Simulation summary

At the PBEsol level, Ga2S2Te (space group I41md) shows a CBM effective mass of 0.38 m₀. According to PET-OMAD-S (machine-learned potential), CuNa2LiSe2 (space group #187) has a volume of 20 Å³ per atom. At the revPBE level, Al2NP (space group #160) (+1.5% biaxial strain in the (0001) plane) shows a computed band gap of 0.0 eV. At the PBE level, MoTaC2 (space group #123) shows a wavenumber of the lowest-lying optical phonon at the Brillouin zone centre (negative if imaginary) of 138.4 1/cm. At the GFN1-xTB (tight binding) level, PbGe9 (space group #44) shows a N(E) within ~0.2 eV of E_F of 0.046 states/eV per atom, a G_VRH of 29.06 GPa, a modulus of elasticity (Hill average) of 75.83 GPa, a Poisson's ratio (Voigt–Reuss–Hill average) of 0.305, a polycrystalline longitudinal sound velocity of 4.316 km/s and a transverse sound velocity v_t of the polycrystalline aggregate of 2.287 km/s. According to RPBE, RuNiAl2 (space group P4mm) (+0.5% uniaxial strain along [001]) has a volume of 13 Å³ per atom. At the GFN1-xTB (tight binding) level, an atomically thin sheet of B2PN (-1.5% biaxial strain in its plane) shows a wavenumber of the lowest-lying optical phonon at the Brillouin zone centre (negative if imaginary) of -198.3 1/cm. At the PBEsol level, an atomically thin sheet of GaSe (+1% uniaxial strain along a shortest lattice vector) shows a hole effective mass (harmonic mean over directions) of 2.937 m₀, a strain energy of 0.561 meV per atom and a uniaxial stress (tension positive) of 0.691 N/m. According to rev-vdW-DF2, MoTiS4 (space group P-6m2) has a mass per unit volume of 4.107 g/cm³, a mean nearest-neighbour distance of 2.419 angstrom, a lattice parameter a of 3.239 angstrom, a unit-cell edge length c of 12.11 angstrom and a mean bond length between the Ti site and its 6 nearest neighbours of 2.415 angstrom. At the PBE level, CuBiO2 (space group P3m1) shows a CBM effective mass of 0.52 m₀. At the PBE level, LiBC (space group P63/mmc) shows a volume of 8 Å³ per atom. At the PBE level, In5PAs2Sb2 (space group R3m) (+3% biaxial strain in the (0001) plane, other dimensions held) shows a mean nearest-neighbour distance of 2.728 angstrom, a distance from arsenic to the closest atom in its first coordination shell of 2.697 angstrom and a d_max from As to its first coordination shell of 2.785 angstrom.